ZrRhPdAu in Pmmm by r²SCAN => volume 16 Å3/atom